* sapphire (Al2O3), chlorine-chlorine pair (Cl(O)–Cl(O)), charge 0, atom: Cl with 3 Al at 2.12 to 2.30 Å, 1 Cl at 2.66 Å and 4 O at 2.67 to 2.72 Å, part of the defect: r2SCAN ΔSCF (remark: such values missed their lab check, which had only other elements) Cl 2p core-level binding energy shift relative to substitutional Cl on the O site in charge state +1 -1.12 eV, initial-state contribution to the Cl 2p core-level shift relative to substitutional Cl on the O site in charge state +1 -1.07 eV, final-state relaxation contribution to the Cl 2p BE shift (reference: Cl on the O sublattice at charge +1) -0.05 eV
* 2H-MoS2 (P63/mmc), Cl on S's site next to O on S's site, 2H polytype, at the measured lattice, charge +1, atom: Cl with 3 Mo at 2.48 Å, 1 O at 2.74 Å and 6 S at 3.18 Å, part of the defect: PBEsol ΔSCF on r2SCAN geometries (remark: such values missed their lab check, which had only other elements) Cl 2p core-level binding energy shift relative to substitutional Cl on the S site in charge state +1 -0.14 eV
* m-O2Zr, fluorine-chlorine pair (F(i)–Cl(O)), charge +2, on the O site with 3 Zr at 2.05 to 2.16 Å, atom: Cl with 2 O at 1.78 to 2.05 Å and 5 Zr at 2.47 to 3.23 Å, part of the defect: PBEsol ΔSCF on r2SCAN geometries (remark: such values missed their lab check, which had only other elements) Cl 2p core-level binding energy shift relative to substitutional Cl on the O site in charge state +1 1.73 eV
* 4H-SiC (P63mc), Cl on C's site, 4H polytype, charge -1, on the C site with 4 Si at 1.88 to 1.90 Å, atom: Cl with 4 Si at 2.19 to 2.65 Å, part of the defect: PBEsol ΔSCF on r2SCAN geometries (remark: such values missed their lab check, which had only other elements) Cl 2p core-level binding energy shift relative to substitutional Cl on the C site in charge state +3 -2.35 eV
* 2H-WSe2 (P63/mmc), Cl on Se's site next to interstitial H, 2H polytype, at the measured lattice, charge 0, atom: Cl with 2 W at 2.54 Å and 2 Se at 2.93 Å, part of the defect: HSE06 ΔSCF on r2SCAN geometries (remark: such values missed their lab check, which had only other elements) Cl 2p core-level binding energy shift relative to substitutional Cl on the Se site in charge state +1 -2.11 eV
* Si, chlorine-selenium pair (Cl(i)–Se(Si)), charge +1, atom: Cl with 1 Si at 2.06 Å, part of the defect: r2SCAN ΔSCF (remark: such values missed their lab check, which had only other elements; one k-point can split like atoms by about 0.3 eV) Cl 2p BE shift referenced to the Cl_i defect with charge +1 -1.25 eV, Cl 2p initial-state CLS vs. Cl_i (q = +1) -1.39 eV, Cl 2p XPS shift due to final-state effects (referenced to interstitial chlorine in the +1 charge state) 0.14 eV
* cuprite Cu2O, vacancy-chlorine pair (V(O)–Cl(O)), charge +1, atom: Cl with 4 Cu at 2.14 to 2.28 Å, part of the defect: r2SCAN ΔSCF (remark: such values missed their lab check, which had only other elements) Cl 2p core-level binding energy shift relative to substitutional Cl on the O site in charge state +1 -0.36 eV, initial-state contribution to the Cl 2p core-level shift relative to substitutional Cl on the O site in charge state +1 -0.31 eV, final-state relaxation contribution to the Cl 2p BE shift (reference: Cl on the O sublattice at charge +1) -0.05 eV
* 2H-S2W, hydrogen-chlorine pair (H(i)–Cl(S)), 2H polytype, at the measured lattice, charge 0, atom: Cl with 2 W at 2.54 Å and 6 S at 2.81 to 3.24 Å, part of the defect: PBEsol ΔSCF on r2SCAN geometries (remark: such values missed their lab check, which had only other elements) Cl 2p core-level binding energy shift relative to substitutional Cl on the S site in charge state +1 -2.06 eV